{"formula": "Hf4O4TeS3", "sg": "Pmm2, orthorhombic", "xc": "HSE06+D3", "remark": "doubtful: the cells may differ in a second way, such as a distortion that only some of them made, so their differences needn't come from the stated change", "ΔE relative to the I4mm ordered structure (57% unlike pairs) [meV atom⁻¹]": 26.55}